Simulation summary

Compound; Space group; Case; Theory; Remark; Result
low quartz (SiO₂); -; As replacing Si next to Zr replacing Si, charge 0, spin 1/2, about C1 symmetry, nucleus: As with 4 O at 1.72 to 1.86 Å, part of the defect and with the most spin; DD-PBE0 on HSE06 geometries; "this charge is never the stable one; the isotropic part lacks core polarization"; "⁷⁵As isotropic hfcc 4154 MHz; ⁷⁵As dipolar hyperfine coupling A_dip (A∥ = A_iso + 2A_dip) 117 MHz"
amorphous In-Ga-Zn oxide (In:Ga:Zn = 3:1:2); -; "O atom (bonded to 2 In and 2 Ga; 3.27 Å from the defect) at an O vacancy (charge +2; the missing O was bonded to 1 In, 2 Ga and 1 Zn; nearest metals Zn at 2.2 Å, Ga at 2.3 Å, Ga at 2.4 Å, In at 2.5 Å and Zn at 3.4 Å)"; DFT (r2SCAN); "not checked against measurements; a learned potential made the glass; without the cell's charged background, about 0.2 eV higher per unit of positive charge; with the core hole its sign may differ"; "ΔE_B(O 1s, initial state) with respect to the pristine-film O average 0.11 eV; initial-state ΔBE(O 1s) vs. the same atom without the defect 0.01 eV"
amorphous ternary oxide containing indium and zinc in a mole ratio of 5 to 1; -; "H atom (neighbours In at 2.01 Å (which has 4 O), In at 2.06 Å (5 O); nearest O at 2.57 and 2.58 Å) at an O vacancy holding one H (charge -1; as H on metal; the missing O was bonded to 3 In; nearest metals In at 1.7 Å, In at 2.0 Å, In at 2.3 Å, In at 2.9 Å and Zn at 3.4 Å)"; DFT (r2SCAN); "such values missed their lab check, which had only other elements; a learned potential made the glass; the structure isn't a minimum in HSE06; it may ionize in a larger cell; metals trap two of the electrons, and in HSE06 such forms are almost never as stable as charge +1"; "²H C_Q 0.023 MHz; EFG asymmetry parameter η 0.76"
amorphous In-Ga oxide (In:Ga = 1:1); -; "O atom (bonded to 2 In and 1 Ga; 3.61 Å from the defect) at interstitial H (charge +1; as a hydroxyl; nearest metals In at 2.5 Å, In at 2.6 Å, In at 2.7 Å, Ga at 2.8 Å and Ga at 2.8 Å)"; DFT (r2SCAN); "such values missed their lab check; a learned potential made the glass; includes a lasting rearrangement of the glass"; "¹⁷O C_Q 5.55 MHz; EFG asymmetry parameter η 0.27"
3C-SiC; -; antisite Si on the C sublattice, 3C polytype, charge +1, spin 1/2, about Cs symmetry, nucleus: C with 4 Si at 1.88 to 1.89 Å, 3.12 Å from the atom with the most spin; PBEsol on HSE06 geometries; -; "isotropic ¹³C hyperfine coupling constant 2.62 MHz; ¹³C anisotropic hyperfine parameter b (A∥ = a + 2b) 3.76 MHz; N↑ − N↓ in the atom's Voronoi cell 0.034 electrons"
adsorbed SiH₂CH₃ on the silicon-terminated (111) surface of NiSi₂ already bearing 1.7 PF₃ per square nanometer; -; cell cross-section 1.15 nm^2; r2SCAN+rVV10//rev-vdW-DF2; "the same calculation in rev-vdW-DF2 missed its lab check on clean surfaces; an adsorbed state may be short-lived"; "energy of formation from CH₄(g), SiH₄(g) and H₂(g) -0.61 eV; ΔE_ads relative to the clean surface (positive = weaker adsorption) -0.03 eV"
zinc-blende GeSi; -; Cr interstitial defect, ordered cell, 1 × 10²⁰ defects per cm³, each with charge +1 and 5 unpaired electrons, no phonon scattering by free carriers; HSE06 (partly with r2SCAN force constants) + T-matrix and Boltzmann transport; "the same calculation in r2SCAN missed its lab check on dopants that give free carriers; leaves out scattering by the defect's spin or reorientation; the real, disordered material conducts heat much less well"; "mean phonon-defect scattering rate τ⁻¹ at 0.5 THz from the force-constant perturbation V_K alone 0.0017 ns⁻¹; mean phonon-defect scattering rate τ⁻¹ at 1 THz from the force-constant perturbation V_K alone 0.027 ns⁻¹; mean phonon-defect scattering rate τ⁻¹ at 1.5 THz from the force-constant perturbation V_K alone 0.15 ns⁻¹; mean phonon-defect scattering rate τ⁻¹ at 2 THz from the force-constant perturbation V_K alone 0.69 ns⁻¹; mean phonon-defect scattering rate τ⁻¹ at 3 THz from the force-constant perturbation V_K alone 16 ns⁻¹; mean phonon-defect scattering rate τ⁻¹ at 4 THz from the force-constant perturbation V_K alone 27 ns⁻¹"
slab model of the tetragonal Hf₀.₅Zr₀.₅O₂ (101) surface (P42/nmc, free-standing, 6 cation layers); -; indexed on a 3.6 × 3.6 × 5.2 Å cell, Hf and Zr in alternate planes, bare, doped with 1 Y for Hf and 1 interstitial H per 45 Å² cell, dopants in the second cation layer; one-shot HSE06 on r2SCAN+rVV10 orbitals and geometries; "not checked against measurements; the doped film is only metastable; the k-mesh can miss a band edge"; "ionization energy of the surface near the dopants 7.89 eV; E_vac − E_VBM at the far surface 7.89 eV; electron affinity of the surface near the dopants 2.27 eV; electron affinity E_ea of the film face away from the dopants 2.27 eV; computed band gap (counting any surface states) 5.62 eV"
amorphous multicomponent oxide with In, Ga and Zn cations in a mole ratio of 1:3:6; -; 84 O atoms, quenched sample no. 6, free of defects; DFT (r2SCAN); "not checked against measurements; a learned potential made the glass"; "mean initial-state O 1s core-level shift (CLS) of the 8 sites with 2 Ga and 1 Zn nearest neighbours, relative to the mean binding energy of all O sites 0.14 eV; mean initial-state O 1s core-level shift (CLS) of the 6 sites with 2 Ga and 2 Zn nearest neighbours, relative to the mean binding energy of all O sites 0.56 eV; mean initial-state O 1s core-level shift (CLS) of the 21 sites with 1 Ga and 2 Zn nearest neighbours, relative to the mean binding energy of all O sites -0.33 eV; mean initial-state O 1s core-level shift (CLS) of the 11 sites with 1 Ga and 3 Zn nearest neighbours, relative to the mean binding energy of all O sites 0.15 eV; mean initial-state O 1s core-level shift (CLS) of the 7 sites with 2 In and 2 Zn nearest neighbours, relative to the mean binding energy of all O sites 0.08 eV; average initial-state O 1s binding energy shift of the 3 atoms coordinated by 1 In, 2 Ga and 1 Zn relative to the overall O average 0.51 eV"
oxidation of the Si-Si bond of SiH(OH)₂-SiH₃ (Si cluster model) by peracetic acid(aq) with HF(aq); -; 1 mol dm⁻³ preassociated etchant, 3 further water molecules treated explicitly, oxidation in more than one elementary step; LC-ωPBE-D3(BJ)/SMD//B3LYP-D4; this method missed its lab check; "Gibbs free energy barrier at 25 °C (largest rise from the reactants or any preceding minimum) 85.5 kJ mol⁻¹; per-bond log10 TST rate (rate in s⁻¹) for 1 M preassociated etchant at T = 25 °C -2.2"
Al(CH₃)₂Cl adsorbed on Al/Cu-terminated θ-CuAl₂(101); -; -; rev-vdW-DF2; -; "shortest interfacial Al–Cu bond, adsorbate Al to surface Cu 2.49 Å; nearest-neighbour distance from adsorbate Al to surface Al 3.09 Å; shortest interfacial Cl–Al bond, adsorbate Cl to surface Al 2.26 Å; r(Al–C) within the adsorbate 1.97 Å; r(Al–Cl) within the adsorbate 2.52 Å"
a shorted capacitor of tetragonal (P4mm) BaTiO3 (001) between SrO-ended SrRuO3(001) electrodes; -; 17 cation planes thick, ending in TiO2, cubic perovskite SrRuO3 strained to fit the film, abrupt single-domain model, with Al in place of all the outermost cations at its top interface, polarized toward the top interface, reached by spontaneous reversal from the opposite polarity; PBEsol on r2SCAN+rVV10 geometries; "not checked against measurements; sensitive to spin"; shift of the top interface's electron barrier from the stoichiometric interface's (with the stoichiometric capacitor polarized the opposite way) 0.16 eV
wurtzite GaN; -; Mn replacing Ga next to O replacing N, charge 0, spin 5/2, about Cs symmetry, nucleus: N with 3 Ga at 1.90 to 1.92 Å and 1 Mn at 2.05 Å, 2.05 Å from the atom with the most spin, mean of 3 alike; hybrid DFT (HSE06); -; "¹⁴N Fermi contact hyperfine constant 0.86 MHz; dipolar hyperfine coupling T of ¹⁴N (A∥ = A_iso + 2T) 0.32 MHz; ¹⁴N nuclear quadrupole coupling constant -1.42 MHz; EFG asymmetry parameter η 0.06; N↑ − N↓ in the atom's Voronoi cell 0.063 electrons; l = 0 projected spin population in the atom's PAW sphere 0.001 electrons"
co-substituted orthorhombic Hf₀.₅Zr₀.₅O₂ (space group Pbcn, No. 60) with 3.12% La occupancy of the cation sites and 1.56% H occupancy of the anion sites; -; fully relaxed Zr₁₆Hf₁₅LaO₆₃H supercell, one special quasi-random structure; r2SCAN+rVV10; not checked against measurements; computed band gap (counting any defect levels) 4.92 eV
MgF₂(110) surface; -; "ligand transfer F* + AlCl(CH3)2 → CH3* + AlFCl(CH3), which hands CH3 to a top Mg atom (originally bonded to 5 F; already with 1 CH3 in place of as many F), 1.58 nm^2 surface supercell"; rev-vdW-DF2//r2SCAN+rVV10; "r2SCAN+rVV10 missed its lab check on barriers; no saddle was found; the ligand ends on another atom"; activation energy from the adsorbed state 2.71 eV
tetragonal ZrSiO₄; I4₁/amd, tetragonal; F replacing O next to F replacing O, charge +1, spin 1/2, about C2 symmetry, nucleus: Si with 4 O at 1.61 to 1.63 Å, 3.6 Å from the atom with the most spin, mean of 2 alike; PBEsol on HSE06 geometries; this charge is never the stable one; N↑ − N↓ in the atom's Voronoi cell 0.007 electrons